DFT results

NiRu5Ta2Ti2 (P4mm) / r2SCAN / N(E) within ~0.2 eV of E_F 0.555 states/eV per atom / spin polarization P close to the Fermi level -36.19 % / largest on-site spin moment 0.685 μ_B
Zr5Al2C3 (R-3m), -1.5% biaxial strain in the (0001) plane / PBEsol / theoretical bandgap 0.00 eV